We ran r2SCAN+rVV10 on an orthorhombic TiSi(110)/columbite-type CaNb2O6(010) stack (remark: this method failed a lab check: work of separation) and found that its work of separation per unit area is 1.37 J/m^2.
We ran r2SCAN+rVV10 on a trigonal ZrS2(0001)/tetragonal SnO(001) stack and found that its work of separation per unit area is 0.25 J/m^2, its shortest film–substrate distance is 3.63 angstrom and its interfacial dipole is 1.18 eV.
When the Sn(100)–TaN(11−20) (ε-TaN structure) interface is calculated with r2SCAN+rVV10, the interface separation energy is 1.02 J/m^2, the interfacial work of adhesion (bounded above by 2γ of the metal) is 1.02 J/m^2 and the interfacial separation is 2.33 angstrom.
When a hexagonal MoTe2(0001)/hexagonal LiO(0001) stack is calculated with r2SCAN+rVV10, the work of separation per unit area is 0.36 J/m^2, the shortest film–substrate distance is 2.81 angstrom and the interfacial dipole is 1.11 eV.
We ran r2SCAN+rVV10 on a D0a Cu3Al(001)/tetragonal Ga2Te5(101) stack (remark: this method failed a lab check: work of separation) and found that its work of separation per unit area is 1.20 J/m^2.
When an orthorhombic FeSe2(010)/hexagonal AcBr3(11-20) stack is calculated with r2SCAN+rVV10, the work of separation per unit area is 0.39 J/m^2, the shortest film–substrate distance is 2.48 angstrom and the interfacial dipole is 1.00 eV.
We ran r2SCAN+rVV10 on P4mm BaTiO3(100) on P4/nmm LaCuOSe(102) and found that its work of separation per unit area is 1.49 J/m^2, its shortest film–substrate distance is 1.94 angstrom and its interfacial dipole is 0.57 eV.
When a D019 Ti3Al(10-10)/monoclinic SrBi2O4(100) stack is calculated with r2SCAN+rVV10 (remark: this method failed a lab check: work of separation), the work of separation per unit area is 1.33 J/m^2.
When a hexagonal WN(10-10)/tetragonal AlInAs2(112) [zincblende (110)] stack is calculated with r2SCAN+rVV10 (remark: this method failed a lab check: work of separation), the work of separation per unit area is 0.68 J/m^2.
We ran r2SCAN+rVV10 on a Cu3Au-type VIr3(111)/hexagonal BN(0001) stack (remark: this method failed a lab check: work of separation) and found that its work of separation per unit area is 0.51 J/m^2.
When the Sn(100)–TiO2(001) (brookite structure) interface is calculated with r2SCAN+rVV10 (remark: this method failed a lab check: a work of adhesion's change between two substrates), the interface separation energy is 0.48 J/m^2, the interfacial work of adhesion (bounded above by 2γ of the metal) is 0.48 J/m^2 and the θc is 101 degrees.
We ran r2SCAN+rVV10 on a cubic Fe(100)/grossite CaAl4O7(100) stack (remark: this method failed a lab check: work of separation) and found that its work of separation per unit area is 1.09 J/m^2.
When an orthorhombic PtGe2(110)/cubic Nb3Sn(110) stack is calculated with r2SCAN+rVV10, the work of separation per unit area is 4.38 J/m^2, the shortest film–substrate distance is 2.54 angstrom and the contact potential difference V_CPD is 0.86 eV.
We ran r2SCAN+rVV10 on a hexagonal MnSb(10-11)/tetragonal BaS3(100) stack (remark: this method failed a lab check: work of separation) and found that its work of separation per unit area is 2.08 J/m^2.
We ran r2SCAN+rVV10 on the CuPd(110)–La2SiO5(100) (X1 oxyorthosilicate type) interface (remark: this method failed a lab check: a work of adhesion's change between two substrates) and found that its interface separation energy is 1.14 J/m^2, its interfacial work of adhesion (bounded above by 2γ of the metal) is 1.14 J/m^2 and its θc is 115 degrees.
When a monoclinic Te2O5(10-1)/hexagonal MoTe2(0001) stack is calculated with r2SCAN+rVV10, the work of separation per unit area is 0.31 J/m^2, the shortest film–substrate distance is 3.07 angstrom and the interfacial dipole is 0.51 eV.